Sr2Fe2Ge2N [#12] was studied in r2SCAN meta-GGA, where its N 2p PDOS per atom integrated over occupied states equals 4.4 and its centroid of the occupied N 2p PDOS (E_F = 0) equals -3.91 eV. Within r2SCAN meta-GGA, La5Sn2As [#140] is found to have a μ_0M_s of 0.14 T and an electron spin polarisation at ε_F of 25 %. Within r2SCAN meta-GGA, Sc3CSeF [#11] is found to have an unscreened Drude plasma frequency ħω_p of 2.53 eV, a minimum unscreened ħω_p over polarizations of 1.38 eV, a lowest-energy plasmon of 16.12 eV, a solar absorptance of an opaque sample of 67 %, a light transmittance τ_v of a 10 nm layer of 53 % and a hyperbolic bandwidth of 0.18 eV. MgVB3 [#63] was studied in r2SCAN meta-GGA, where its average QTAIM charge of Mg equals 1.60 e, its average QTAIM charge of V equals 1.32 e and its average QTAIM charge of B equals -0.97 e. Within r2SCAN meta-GGA, La4RuZn2 [#12] is found to have a plasma frequency of 2.88 eV, a √⟨v_F²⟩ of 2.93 ×10⁵ m/s, a ρ_0 × λ of 18.5 ×10⁻¹⁶ Ω m², a minimum plasma energy ħω_p of 2.75 eV, an ω_p,max of 2.95 eV and a ρλ product along the best axis of 17.7 ×10⁻¹⁶ Ω m². RbLi2RuCl8 [#2] was studied in r2SCAN+rVV10, where its V/N equals 25 Å³/atom. Within r2SCAN meta-GGA, defect chalcopyrite ZnAl2Se4 is found to have an average QTAIM charge of Zn of 0.83 e, an average QTAIM charge of Al of 2.22 e and an average QTAIM charge of Se of -1.32 e. (H3O)Cr(H5O2)F5·2H2O [Pc] was studied in r2SCAN+U+rVV10, where its energy above hull (E_hull) equals 3 meV atom⁻¹ and its theoretical density equals 2.07 g/cm3. SrBeF4 [#14] was studied in r2SCAN meta-GGA, where its electron band mass equals 0.55 m₀. Within r2SCAN meta-GGA, La2Pt4Ga3Sb [#115] is found to have a plasma frequency of 4.16 eV, a √⟨v_F²⟩ of 5.17 ×10⁵ m/s, a ρ_0 × λ of 15.4 ×10⁻¹⁶ Ω m², a minimum plasma energy ħω_p of 1.88 eV, an ω_p,max of 4.92 eV and a ρλ product along the best axis of 11.1 ×10⁻¹⁶ Ω m². Within r2SCAN meta-GGA, Ti5Ru4Ir [P4/mmm] is found to have an unscreened Drude plasma frequency ħω_p of 3.92 eV, a minimum unscreened ħω_p over polarizations of 3.53 eV, a lowest-energy plasmon of 10.97 eV, a solar absorptance of an opaque sample of 44 %, a light transmittance τ_v of a 10 nm layer of 12 % and a hyperbolic bandwidth of 0.00 eV. Within r2SCAN meta-GGA, Ca2LaY [#99] is found to have a La 5d PDOS per atom integrated over occupied states of 2.6, a centroid of the occupied La 5d PDOS (E_F = 0) of -0.82 eV, a La 4f PDOS per atom integrated over occupied states of 0.1, a centroid of the occupied La 4f PDOS (E_F = 0) of -0.56 eV, an Y 4d PDOS per atom integrated over occupied states of 2.0 and a centroid of the occupied Y 4d PDOS (E_F = 0) of -0.77 eV. Within r2SCAN meta-GGA, Fr2NaCmF6 [#225] is found to have a V/N of 20 Å³/atom. Within r2SCAN meta-GGA, NiCu [#141] is found to have a plasma frequency of 5.80 eV, a √⟨v_F²⟩ of 3.53 ×10⁵ m/s, a ρ_0 × λ of 8.10 ×10⁻¹⁶ Ω m², a minimum plasma energy ħω_p of 5.75 eV, an ω_p,max of 5.83 eV and a ρλ product along the best axis of 7.51 ×10⁻¹⁶ Ω m². Within r2SCAN+U, Rb4NaCe3O8 [#166] is found to have a formation energy from the elements of -2.7 eV/atom. Ce3CuGeS7 [#173] was studied in r2SCAN meta-GGA, where its site-resolved magnetic moment (Ce) equals 0.99 μ_B.